DFT results

At the HSE06 with spin–orbit coupling level, hole carriers in ZnSnF<sub>4</sub> (P-1) shows a thermopower S with 1e+18 carriers/cm³ at 600 K of 687 μV/K, a thermopower S with 1e+19 carriers/cm³ at 600 K of 488 μV/K, a thermopower S with 1e+20 carriers/cm³ at 600 K of 291 μV/K and a thermopower S with 1e+21 carriers/cm³ at 600 K of 103 μV/K.

According to HSE06 with spin–orbit coupling, electrons as charge carriers in Cd<sub>2</sub>(SO<sub>4</sub>)(OH)<sub>2</sub> (C2/c) has a thermopower S with 1e+18 carriers/cm³ at 600 K of -475 μV/K, a thermopower S with 1e+19 carriers/cm³ at 600 K of -280 μV/K and a thermopower S with 1e+20 carriers/cm³ at 600 K of -111 μV/K.

According to HSE06 with spin–orbit coupling, electrons as charge carriers in Al<sub>2</sub>SiS (I-42d) has a thermopower S with 1e+18 carriers/cm³ at 600 K of -526 μV/K, a thermopower S with 1e+19 carriers/cm³ at 600 K of -331 μV/K, a thermopower S with 1e+20 carriers/cm³ at 600 K of -158 μV/K and a thermopower S with 1e+21 carriers/cm³ at 600 K of -54 μV/K.

According to r²SCAN with spin–orbit coupling, hole carriers in KInTe<sub>2</sub> (I4/mcm) (remark: The undoped crystal's own electrons and holes change the coefficient by 10 μV/K or more up to 10¹⁸ per cm³ at 900 K, and the second set's often at heavier doping and lower temperature too. Those values hang on the gap, and on giving electrons and holes the same relaxation time. r2SCAN usually makes a gap too narrow. HSE06 gives these bands a gap of 1.58 eV) has a thermopower S with 1e+18 carriers/cm³ at 600 K of 668 μV/K, a thermopower S with 1e+19 carriers/cm³ at 600 K of 470 μV/K, a thermopower S with 1e+20 carriers/cm³ at 600 K of 274 μV/K and a thermopower S with 1e+21 carriers/cm³ at 600 K of 99 μV/K.

According to HSE06 with spin–orbit coupling, electrons as charge carriers in ordered CdTe<sub>0.5</sub>Se<sub>0.25</sub>S<sub>0.25</sub> (I-42m) has a thermopower S with 1e+18 carriers/cm³ at 600 K of -315 μV/K, a thermopower S with 1e+19 carriers/cm³ at 600 K of -140 μV/K and a thermopower S with 1e+20 carriers/cm³ at 600 K of -45 μV/K.

According to r²SCAN with spin–orbit coupling, holes in SrSeO3 (Pnma) has a thermopower S with 1e+18 carriers/cm³ at 600 K of 790 μV/K, a thermopower S with 1e+19 carriers/cm³ at 600 K of 592 μV/K, a thermopower S with 1e+20 carriers/cm³ at 600 K of 393 μV/K and a thermopower S with 1e+21 carriers/cm³ at 600 K of 196 μV/K.

At the r²SCAN with spin–orbit coupling level, electrons as charge carriers in BaSnV<sub>2</sub>O<sub>8</sub> (C2/m) shows a thermopower S with 1e+18 carriers/cm³ at 600 K of -772 μV/K, a thermopower S with 1e+19 carriers/cm³ at 600 K of -573 μV/K, a thermopower S with 1e+20 carriers/cm³ at 600 K of -374 μV/K and a thermopower S with 1e+21 carriers/cm³ at 600 K of -174 μV/K.

According to HSE06 with spin–orbit coupling, hole carriers in ordered In<sub>0.125</sub>Al<sub>0.875</sub>N (Cm) has a thermopower S with 1e+18 carriers/cm³ at 600 K of 784 μV/K, a thermopower S with 1e+19 carriers/cm³ at 600 K of 586 μV/K, a thermopower S with 1e+20 carriers/cm³ at 600 K of 390 μV/K and a thermopower S with 1e+21 carriers/cm³ at 600 K of 207 μV/K.

According to HSE06 with spin–orbit coupling, electrons as charge carriers in AgBSe<sub>2</sub> (C2/c) has a thermopower S with 1e+18 carriers/cm³ at 600 K of -650 μV/K, a thermopower S with 1e+19 carriers/cm³ at 600 K of -453 μV/K, a thermopower S with 1e+20 carriers/cm³ at 600 K of -262 μV/K and a thermopower S with 1e+21 carriers/cm³ at 600 K of -106 μV/K.

According to r²SCAN with spin–orbit coupling, hole carriers in CuGaTe<sub>2</sub> (copper gallium telluride) (R3m) (remark: The undoped crystal's own electrons and holes change the coefficient by 10 μV/K or more up to 10²⁰ per cm³ at 300 K, up to 10²¹ at 600 K and up to 10²¹ at 900 K, and the second set's often at heavier doping and lower temperature too. Those values, of which some even have their sign reversed, hang on the overlap, and on giving electrons and holes the same relaxation time. r2SCAN can close a real gap. HSE06 gives these bands no gap) has a thermopower S with 1e+18 carriers/cm³ at 600 K of -38 μV/K, a thermopower S with 1e+19 carriers/cm³ at 600 K of -37 μV/K, a thermopower S with 1e+20 carriers/cm³ at 600 K of -30 μV/K and a thermopower S with 1e+21 carriers/cm³ at 600 K of 39 μV/K.

At the HSE06 with spin–orbit coupling level, electrons as charge carriers in TeO<sub>2</sub> (tellurium dioxide) (Ima2) shows a thermopower S with 1e+18 carriers/cm³ at 600 K of -650 μV/K, a thermopower S with 1e+19 carriers/cm³ at 600 K of -452 μV/K, a thermopower S with 1e+20 carriers/cm³ at 600 K of -256 μV/K and a thermopower S with 1e+21 carriers/cm³ at 600 K of -93 μV/K.

According to r²SCAN with spin–orbit coupling, hole carriers in AgCuIn<sub>2</sub>Sn<sub>2</sub>S<sub>8</sub> (Imm2) (remark: The undoped crystal's own electrons and holes change the coefficient by 10 μV/K or more up to 10¹⁸ per cm³ at 600 K and up to 10¹⁹ at 900 K, and the second set's often at heavier doping and lower temperature too. Those values, of which some even have their sign reversed, hang on the gap, and on giving electrons and holes the same relaxation time. r2SCAN usually makes a gap too narrow. HSE06 gives these bands a gap of 1.38 eV) has a thermopower S with 1e+18 carriers/cm³ at 600 K of 709 μV/K, a thermopower S with 1e+19 carriers/cm³ at 600 K of 584 μV/K, a thermopower S with 1e+20 carriers/cm³ at 600 K of 386 μV/K and a thermopower S with 1e+21 carriers/cm³ at 600 K of 187 μV/K.

According to HSE06 with spin–orbit coupling, hole carriers in ordered Sn<sub>0.5</sub>Ge<sub>0.5</sub>Te (R-3m) has a thermopower S with 1e+18 carriers/cm³ at 600 K of 198 μV/K, a thermopower S with 1e+19 carriers/cm³ at 600 K of 280 μV/K, a thermopower S with 1e+20 carriers/cm³ at 600 K of 168 μV/K and a thermopower S with 1e+21 carriers/cm³ at 600 K of 69 μV/K.

At the HSE06 with spin–orbit coupling level, electrons as charge carriers in Cu<sub>2</sub>SiO<sub>3</sub> (Cmc2<sub>1</sub>) shows a thermopower S with 1e+18 carriers/cm³ at 600 K of -546 μV/K, a thermopower S with 1e+19 carriers/cm³ at 600 K of -349 μV/K, a thermopower S with 1e+20 carriers/cm³ at 600 K of -164 μV/K and a thermopower S with 1e+21 carriers/cm³ at 600 K of -48 μV/K.

At the r²SCAN with spin–orbit coupling level, electrons as charge carriers in SiO<sub>2</sub> (silica) (Cc) shows a thermopower S with 1e+18 carriers/cm³ at 600 K of -508 μV/K, a thermopower S with 1e+19 carriers/cm³ at 600 K of -312 μV/K and a thermopower S with 1e+20 carriers/cm³ at 600 K of -134 μV/K.

According to HSE06 with spin–orbit coupling, hole carriers in TiP-type HfAs has a thermopower S with 1e+18 carriers/cm³ at 600 K of -28 μV/K, a thermopower S with 1e+19 carriers/cm³ at 600 K of -28 μV/K, a thermopower S with 1e+20 carriers/cm³ at 600 K of -26 μV/K and a thermopower S with 1e+21 carriers/cm³ at 600 K of 2 μV/K.

According to HSE06 with spin–orbit coupling, electrons as charge carriers in BaSr<sub>5</sub>O<sub>6</sub> (C2/m) has a thermopower S with 1e+18 carriers/cm³ at 600 K of -606 μV/K, a thermopower S with 1e+19 carriers/cm³ at 600 K of -408 μV/K, a thermopower S with 1e+20 carriers/cm³ at 600 K of -217 μV/K and a thermopower S with 1e+21 carriers/cm³ at 600 K of -67 μV/K.

According to HSE06 with spin–orbit coupling, electrons as charge carriers in BaMg<sub>2</sub>P<sub>2</sub> (P-3m1) has a thermopower S with 1e+18 carriers/cm³ at 600 K of -611 μV/K, a thermopower S with 1e+19 carriers/cm³ at 600 K of -414 μV/K, a thermopower S with 1e+20 carriers/cm³ at 600 K of -223 μV/K and a thermopower S with 1e+21 carriers/cm³ at 600 K of -75 μV/K.

According to HSE06 with spin–orbit coupling, electrons as charge carriers in KCuO<sub>2</sub> (potassium cuprate(III)) (Cmcm) has a thermopower S with 1e+18 carriers/cm³ at 600 K of -757 μV/K, a thermopower S with 1e+19 carriers/cm³ at 600 K of -558 μV/K, a thermopower S with 1e+20 carriers/cm³ at 600 K of -362 μV/K and a thermopower S with 1e+21 carriers/cm³ at 600 K of -183 μV/K.

According to r²SCAN with spin–orbit coupling, holes in GaAl2N3 (Cm) has a thermopower S with 1e+18 carriers/cm³ at 600 K of 755 μV/K, a thermopower S with 1e+19 carriers/cm³ at 600 K of 557 μV/K, a thermopower S with 1e+20 carriers/cm³ at 600 K of 361 μV/K and a thermopower S with 1e+21 carriers/cm³ at 600 K of 176 μV/K.

At the r²SCAN with spin–orbit coupling level, electrons as charge carriers in Ca<sub>2</sub>ScGaS<sub>5</sub> (Cmc2<sub>1</sub>) shows a thermopower S with 1e+18 carriers/cm³ at 600 K of -558 μV/K, a thermopower S with 1e+19 carriers/cm³ at 600 K of -361 μV/K, a thermopower S with 1e+20 carriers/cm³ at 600 K of -175 μV/K and a thermopower S with 1e+21 carriers/cm³ at 600 K of -43 μV/K.

At the HSE06 with spin–orbit coupling level, electrons in Ca5(BO3)3F (Cm) shows a thermopower S with 1e+18 carriers/cm³ at 600 K of -512 μV/K, a thermopower S with 1e+19 carriers/cm³ at 600 K of -316 μV/K and a thermopower S with 1e+20 carriers/cm³ at 600 K of -138 μV/K.

According to r²SCAN with spin–orbit coupling, electrons as charge carriers in rock-salt potassium bromide has a thermopower S with 1e+18 carriers/cm³ at 600 K of -461 μV/K, a thermopower S with 1e+19 carriers/cm³ at 600 K of -266 μV/K and a thermopower S with 1e+20 carriers/cm³ at 600 K of -102 μV/K.

According to HSE06 with spin–orbit coupling, electrons in Al(OH)3 (P212121) has a thermopower S with 1e+18 carriers/cm³ at 600 K of -474 μV/K, a thermopower S with 1e+19 carriers/cm³ at 600 K of -279 μV/K and a thermopower S with 1e+20 carriers/cm³ at 600 K of -110 μV/K.